First-principles data

[HSE06 hybrid DFT] Cs2AgInBr2Cl4 in I4/mmm (remark: doubtful: it includes the strain energy of another functional's geometry): formation energy referenced to the Fm3̄m phases of Cs₂AgInBr₆ and Cs₂AgInCl₆ = 4.695 meV/atom
[HSE06 hybrid DFT] Cs₂AgInBrCl₅ in I4mm, #107 (remark: doubtful: it includes the strain energy of another functional's geometry): formation energy referenced to the Fm3̄m phases of Cs₂AgInBr₆ and Cs₂AgInCl₆ = 3.204 meV/atom